DFT results

Formula  Functional  Energy relative to the initial configuration [eV]
structure no. 273041 of silicon after addition of 1 boron and 1 antimony and removal of 4 silicon atom(s)  r2SCAN meta-GGA  -2.10